Simulation summary

We ran RPBE//r2SCAN+rVV10 on the ligand transfer F* + Hacac → acac* + HF, which hands acac to the added Ga atom (originally bonded to 6 F) on GaF3(01-12) with one added GaF3 unit (2.01 nm² cell) (remark: not checked against measurements) and found that its E<sub>ads</sub> before reaction (negative = bound) is -0.72 eV, its energy of the adsorbed product state with respect to the separated reactants is -0.15 eV and its E<sub>rxn</sub> for the most stable form of the surface found, isolated reactants to isolated products is 0.47 eV. We ran rev-vdW-DF2 on an ordered monolayer of the thiol C11H24OS (R-SH → RS* + ½ H2, R = 11-hydroxyundecyl) on bare Ag(111) (5.56 molecules per nm², 2 per cell) (remark: this kind of calculation missed its lab check; without the metal adatoms that real thiolates bind) and found that its z<sub>max</sub>(molecules) − z<sub>max</sub>(uncoated surface), excluding H atoms is 16.9 angstrom. We ran ωB97M-V/C-PCM//B3LYP-D4 on aqueous-phase scission of the tungsten–oxygen bond in WO<sub>2</sub>(OH)-OWO<sub>2</sub>OH (a molecular model for WO<sub>3</sub>) by HF (1 M etchant, 6 more waters treated explicitly, bond from the metal to the incoming group forms first) (remark: this method missed its lab check; includes the metal's uptake of water; the metal may hold too few waters; forms with a further bridge, which can be much lower, were left out) and found that its G(reactant complex) − G(separated reactants) at 25 °C is -99.1 kJ mol⁻¹, its activation free energy ΔG‡ from the isolated reactants to TS1 at 25 °C (H transfer with formation of the W-F bond) is -68.0 kJ mol⁻¹, its ΔG for forming the first intermediate, with the bond unbroken and a new non-water ligand on the metal, from the separate reactants at 25 °C is -131.4 kJ mol⁻¹, its Gibbs free energy of the second transition state (H transfer) relative to the separated reactants at 25 °C is -75.9 kJ mol⁻¹, its free energy of intermediate 2, with the bond unbroken and a new non-aqua ligand on the metal centre, relative to the isolated reactants at 25 °C is -108.9 kJ mol⁻¹ and its TS3 free energy vs. free reactants (W-O bond rupture, 25 °C) is -59.0 kJ mol⁻¹. When an O atom (bonded to 3 Ga; 3.16 Å from the defect) at interstitial H (charge -1; as H on metal; nearest metals Ga at 1.6 Å, Ga at 1.8 Å, Ga at 2.8 Å, Ga at 2.8 Å and Ga at 3.0 Å) in Ga<sub>2</sub>O<sub>3</sub> with an amorphous structure is calculated with DFT-r2SCAN (remark: not checked against measurements; a learned potential made the glass; usually not the lowest form at this charge; includes a lasting rearrangement of the glass; without the cell's charged background, about 0.2 eV higher per unit of positive charge; with the core hole its sign may differ), the initial-state chemical shift of the O 1s binding energy from its mean in the defect-free film is -0.46 eV and the initial-state ΔBE(O 1s) vs. the same atom without the defect is 0.16 eV. We ran LAK on r2SCAN geometries on an O atom (bonded to 1 In and 2 Ga; 3.76 Å from the defect) at an O vacancy (charge 0; the missing O was bonded to 2 In and 1 Ga; nearest metals Ga at 1.6 Å, In at 1.7 Å, In at 2.7 Å, In at 2.9 Å and Ga at 3.4 Å) in In-Ga-O in the amorphous phase (In:Ga at. ratio 1:2) (remark: such values missed their lab check; a learned potential made the glass) and found that its ¹⁷O quadrupolar coupling constant C_Q is 4.93 MHz. When amorphous indium tin zinc oxide (In:Sn:Zn = 1:1:1 in atomic ratio) with interstitial hydrogen (150-atom supercell, sample 1) is calculated with DFT-r2SCAN (remark: a learned potential made the glass; not checked against measurements; the RPA puts such levels lower in energy), the energy below the CB edge at which the formation energies of the most stable +1 site and the most stable -1 site cross (hydride only for charge -1) is -1.48 eV. We ran HSE06 on r2SCAN geometries on an O atom (bonded to 1 In and 2 Ga at 1.81 to 2.13 Å) in amorphous In-Ga-Zn oxide (In:Ga:Zn = 1:4:1) (defect-free, quenched sample 4) (remark: such values missed their lab check; a learned potential made the glass) and found that its ¹⁷O quadrupolar coupling constant C_Q is 6.66 MHz. When an O dangling bond (backed by one Si) with added H near the interface of amorphous SiO2 on monolayer MoS2 (0.5 Å from interface 1 on the amorphous SiO<sub>2</sub> side) is calculated with HISS (remark: one site in one model; includes a wider rearrangement of the stack; a lower structure may be missing; the same calculation in HSE06 missed its lab check), the ΔE<sub>pass</sub> vs. H<sub>2</sub> molecules, Fermi level at the monolayer MoS<sub>2</sub> midgap (exothermic < 0) is -2.74 eV. When an O atom (neighbours Ga at 1.87 Å (which has 4 O), Zn at 1.89 Å (3 O), Zn at 1.92 Å (3 O); 2.69 Å from the defect) at an O vacancy holding one H (charge +1; as H on metal; the missing O was bonded to 1 Ga and 2 Zn; nearest metals Ga at 1.8 Å, Zn at 1.9 Å, Zn at 2.4 Å, Zn at 3.3 Å and Zn at 3.4 Å) in amorphous Ga-Zn oxide (Ga:Zn = 1:2) is calculated with HSE06 on r2SCAN geometries (remark: such values missed their lab check; a learned potential made the glass), the ¹⁷O quadrupolar coupling constant C_Q is 5.73 MHz and the EFG asymmetry parameter η is 0.46. When the reaction Ru(acac)2(CO)<sub>2</sub>* → Ru(acac)(CO)<sub>2</sub>* + acac* on Ru(10-15) precovered with 5.9 O per nm² (1.69 nm² cell, acac: acetylacetonate) is calculated with harmonic transition-state theory on RPBE//rev-vdW-DF2 (remark: the layer rearranges into a higher form than its reference, and a lower one may exist; the search may have missed a lower arrangement of the layer; DFT didn't follow the whole path; may be too fast, as any rise to the separated fragments isn't counted), the log10 of the unblocked reaction probability per gas-surface encounter at 300 °C (no blocking by the layer) is -31.8. When Ta4Pd3Te16 (C2/m) (r2SCAN structure, axes b < c < a) is calculated with LAK + Boltzmann transport with a constant relaxation time (remark: the same calculation in r2SCAN missed its lab check on Hall coefficients for a constant mean free path; without dispersion, so weakly bound layers or chains may lie too far apart; the mean Hall coefficient's sign depends on the scattering that is assumed; may not be converged; so anisotropic that a polycrystal's value can lie far from the mean), the low-field ordinary Hall constant at 295 K, averaged over field directions (positive if hole-like) is -1.71 ×10⁻¹⁰ m³/C. When the ligand transfer F* + Sn(CH3)4 → CH3* + SnF(CH3)3, which hands CH3 to a top Hf atom (originally bonded to 6 F) on HfF<sub>4</sub> (100) (cell area 1.52 nm²) is calculated with RPBE//r2SCAN+rVV10 (remark: r2SCAN+rVV10 missed its lab check on barriers; a more strongly bound state lies off this path), the E<sub>a</sub>,overall (largest rise from any state to a later one, incl. desorption) is 1.23 eV. We ran DFT-r2SCAN on Nb interstitial migration in NZr (No. 225) (remark: not checked against measurements) and found that its 3D migration barrier is 1.22 eV and its dissolution energy of Nb at the rate-limiting saddle point (reference: bulk niobium) is 11.46 eV. When a surface O atom (bonded to Cu, and to C and Zn of the adsorbate; 1.1 Å above the adsorbate-free surface's top heavy atom) beside reacted ZnEt2 (split into C2H5Zn (on Cu and O) and C2H5O (with O from the slab, with no bond to the surface)) on clean Cu<sub>2</sub>O(111) (adsorbate coverage of 0.81 per nm²) is calculated with PBEsol ΔSCF on r2SCAN+rVV10 geometries (remark: its lab check passed, but had no case like this; another termination may be more stable; the surface is metastable, as it has a lower form; includes a rearrangement of the slab; other products may be lower), the O 1s core ionization energy (relative to the vacuum level of the surface with no adsorbate, calibrated using one experimental peak) is 536.79 eV and the binding energy offset of the oxygen 1s photoemission peak from the substrate's own peak is 0.78 eV. We ran r2SCAN on HSE06 geometries on Ag<sub>Ge</sub> in Ge (at the measured lattice, charge -2, spin 1/2, about Cs symmetry, nucleus: Ge with 4 Ge at 2.43 to 2.46 Å, 6.17 Å from the atom with the most spin) (remark: probably depends on the cell's size; sensitive to the k-mesh; the isotropic part lacks core polarization) and found that its ⁷³Ge Fermi contact hyperfine interaction is -5.93 MHz and its uniaxial part (A∥ − A<sub>iso</sub>)/2 of the Ge-73 hyperfine tensor is -0.87 MHz. When a Ga atom (bonded to 4 O; 3.58 Å from the defect) at an O vacancy (charge 0; the missing O was bonded to 2 Ga and 1 Zn; nearest metals Ga at 1.5 Å, Ga at 1.6 Å, Zn at 2.3 Å, Zn at 3.3 Å and Ga at 3.6 Å) in Ga-Zn-O in the amorphous phase (Ga:Zn at. ratio 1:1) is calculated with DFT-r2SCAN (remark: not checked against measurements; a learned potential made the glass; with the core hole its sign may differ), the initial-state chemical shift of the Ga 1s binding energy from its mean in the defect-free film is 0.06 eV and the initial-state ΔBE(Ga 1s) vs. the same atom without the defect is -0.14 eV. When an In atom (neighbours O at 2.08, 2.09, 2.10, 2.14 and 2.20 Å; nearest metal In at 3.16 Å; 4.67 Å from the defect) at an O vacancy (charge +1; the missing O was bonded to 2 In and 1 Ga; nearest metals Ga at 1.7 Å, In at 2.3 Å, In at 2.4 Å, In at 3.1 Å and Ga at 3.5 Å) in In-Ga-O in the amorphous phase (In:Ga at. ratio 3:1) is calculated with DFT-r2SCAN (remark: not checked against measurements; a learned potential made the glass; this method's Ga and In couplings were 30 to 70% too small in two measured radicals; the isotropic part lacks core polarization; this form is never the stable one in HSE06), the A<sub>iso</sub>(¹¹⁵In) is 55.2 MHz, the ¹¹⁵In A-tensor principal value (smallest by absolute value) is 52.9 MHz, the intermediate-magnitude principal value of the ¹¹⁵In hyperfine tensor is 53.3 MHz and the ¹¹⁵In hyperfine interaction along the principal axis of strongest coupling is 59.5 MHz. We ran r2SCAN+rVV10 on the reaction Si-C + HCl → Si-Cl + H-C of one molecule with one Si-C bond in amorphous SiOCN with 11% H (modelled as Si40O40N18C10H14) (at one 1.98 Å bond picked for a low product, with the attacked Si bonded to 2 O, 1 N and 1 C, and the leaving C to 2 H and 2 Si at angles of 97°, 109° and 140° to the bond, at the transition state) (remark: the glass is a bond-switching model; other bonds change too) and found that its imaginary frequency (rest of the glass fixed) is 611 cm⁻¹, its internuclear distance r between the attacked silicon and the leaving carbon is 2.27 angstrom, its distance between the attacked Si and the Cl of the molecule is 2.89 angstrom, its d(Cl_molecule–H_transferred) is 1.50 angstrom and its leaving C–transferred H separation is 1.54 angstrom. We ran DFT-HSE06 on Ni on Pt's site beside a vacancy of Se in free-standing monolayer 1T-PtSe2 (remark: such sites, shapes and spins missed their lab check) and found that its total spin moment, charge state +1 is 1 Bohr magnetons, its Ni–Se bond length to the nearest neighbor (q = +1) is 2.39 angstrom, its net atomic charge of Ni from Bader analysis, charge state +1 is 0.56 e, its Ni–Se bond length to the nearest neighbor (q = 0) is 2.39 angstrom, its net atomic charge of Ni from Bader analysis, charge state 0 is 0.58 e and its Ni–Se bond length to the nearest neighbor (q = -1) is 2.38 angstrom. We ran RPBE//rev-vdW-DF2 on the reaction Al(C2H5)2(Cp)* → Al(C2H5)(Cp)* + C2H5* on Al-terminated Ni2Al3(10-11) (remark: an adsorbate's ring lies on the surface, and has nearly left its metal; no saddle was found on the path) and found that its peak energy of the proposed reaction pathway with respect to the adsorbed reactant is 0.34 eV. When an unsupported (01-11) film with a thickness of 0.7 nm, made of NTa<sub>2</sub> (No. 164) (9-atomic-layer slab, both surfaces Ta-terminated, unrelaxed spacing of 0.18 Å to the subsurface N layer, T = 300 K, transport along [11-2-3]) is calculated with PBEsol on rescaled r2SCAN geometries (remark: not checked against measurements), the G<sub>ball</sub>/W is 4.14 G₀/nm, the Sharvin conductance per unit area is 0.459 ×10¹⁵ S/m², the specific ballistic conductance (G/A) divided by its bulk value is 0.538 and the conductivity ratio σ/σ<sub>bulk</sub> assuming equal, constant relaxation times is 0.340. We ran PBEsol (partly with r2SCAN force constants) + T-matrix and Boltzmann transport on H<sub>C</sub> in 4H-CSi (4H structure, H off-center at the quasicubic C site, 1×10²⁰ defects per cm³ in the -1 charge state, ignoring scattering by free carriers, averaged over crystal directions) (remark: the same calculation in r2SCAN missed its lab check on dopants that give free carriers; the defect's scattering is probably a little low; from a small supercell, whose images affect the defect strongly; rough, as a distortion around the defect is nearly unstable) and found that its lattice thermal conductivity (T = 300 K, boundary mean free path Λ<sub>b</sub> = 20 nm) is 22.3 W/mK, its lattice thermal conductivity (T = 300 K, boundary mean free path Λ<sub>b</sub> = 100 nm) is 41.3 W/mK and its lattice thermal conductivity (T = 300 K, boundary mean free path Λ<sub>b</sub> = 1000 nm) is 58.1 W/mK. When Mn on Ga's site next to Zn on Ga's site in wurtzite GaN (P63mc) (charge +1, spin 1, about Cs symmetry, nucleus: Ga with 4 N at 1.92 to 2.02 Å, 3.19 Å from the atom with the most spin, mean of 2 alike) is calculated with r2SCAN on HSE06 geometries (remark: the isotropic part lacks core polarization; in a test radical the isotropic part was over 25% off the all-electron value), the isotropic hyperfine parameter a(⁶⁹Ga) is 29.4 MHz and the axial hyperfine coupling constant b of ⁶⁹Ga (with A∥ = a + 2b) is 2.37 MHz. We ran DFT-PBEsol on a free-standing [110] NW (diameter 0.87 nm) of Co (No. 225) (14 atoms in one repeat length) and found that its fraction of bulk bonds broken in the ideal cut (bond cutoff 2.94 Å) is 25 % and its fraction of atoms with CN < CN_bulk in the ideal bulk-truncated structure is 71 %.